DFT results

1. amorphous InGaZnO4 of low density (4.75 g/cm³), O atom (bonded to 1 In, 1 Ga and 1 Zn; 3.74 Å from the defect) at interstitial H (charge -1; as a hydroxyl; nearest metals Zn at 2.4 Å, Zn at 2.4 Å, Zn at 2.5 Å, Zn at 2.5 Å and Ga at 2.6 Å): LAK on r²SCAN geometries (remark: such values missed their lab check; a learned potential made the glass; it may ionize in a larger cell; metals trap two of the electrons, and in HSE06 such forms are almost never as stable as charge +1) ¹⁷O C_Q 4.89 MHz
2. densified SiO2 glass, one H2O molecule, energetically preferred site in one glass model, centered 2.74 Å from the nearest atom of the unperturbed network, closest approach H–O at 2.10 Å, guest at rest: r²SCAN+rVV10 (remark: the glass is a bond-switching model) harmonic vibrational frequency of the guest's 7th highest mode with the glass atoms frozen 170 cm-1, harmonic vibrational frequency of the guest's 8th highest mode with the glass atoms frozen 130 cm-1, harmonic vibrational frequency of the guest's 9th highest mode with the glass atoms frozen 100 cm-1
3. Ru(0001), with a quarter layer of O in hcp hollows (2×2), reaction H2 → H* + H* (dissociative adsorption), 1.01 nm² cell: RPBE//r²SCAN+rVV10 (remark: not checked against measurements) adsorption energy of the reactant before it reacts (negative values mean binding) -0.25 eV, reaction energy relative to the separated reactants -0.23 eV, energy of reaction from isolated reactants to product, at the best site identified -0.37 eV